Computed values

r2SCAN on HSE06 geometries predicts that a pair made of a W-for-Hf substitution and a Si-for-Hf substitution in monoclinic hafnium(IV) oxide (charge -2, spin 1, about C1 symmetry, nucleus: O with 1 Si at 1.70 Å and 2 Hf at 2.13 to 2.15 Å, 4.6 Å from the atom with the most spin) (remark: may be spin-contaminated) has a ¹⁷O quadrupole coupling constant of 2.48 MHz and a Voronoi spin population of the atom of -0.045 electrons.